the aqueous conversion of [Pt(CH2N5)2(H2O)2] (square planar, singlet, ligand bound by 2 ring N) to [Pt(CH2N5)(CH3N5)(OH)(H2O)] (square planar, singlet, ligand bound by 2 ring N, protonated at ring N), balanced by liquid water; ligand, in any protonation state: 5-aminotetrazolate / ωB97M-V/SMD//B3LYP-D4 with 12 explicit outer waters and a learned potential's vibrations (remark: not checked against measurements; unsure by about 10 kJ/mol) / standard Gibbs energy change at 25 °C: 21.0 kJ/mol
aqueous conversion of [Fe(C4H5NO4)(H2O)3]⁺ (distorted octahedral, sextet, ligand bound by 1 amine N and 2 carboxyl O) to [Fe(C4H5NO4)(H2O)4]⁺ (capped trigonal prismatic, sextet, ligand bound by 1 amine N and 2 carboxyl O), balanced by liquid water; ligand, in any protonation state: iminodiacetate / r2SCAN-D4/SMD//B3LYP-D4 with no outer waters (remark: not checked against measurements) / standard Gibbs energy change at 25 °C: 18.3 kJ/mol